{"formula": "Ge2PBr", "case": "neutral Ge vacancy (5-fold site) in a sheet, under +2% of biaxial strain in its plane, 32-atom cell", "xc": "PBE", "remark": "doubtful", "electron affinity [eV]": 5.25}